Calculated properties

perovskite CaTiO3 with 2 K for Ca and 2 Ta for Ti in 8 formula units, one quasi-random cell, stress-free, space group Cc by r2SCAN+rVV10 (remark: not checked against measurements) → mean bond length of Ta 1.975 Å, shortest bond of Ta 1.944 Å, effective coordination number of Ta 5.9, largest displacement of Ta from its ideal site 0.08 Å, largest displacement of O from its ideal site 0.50 Å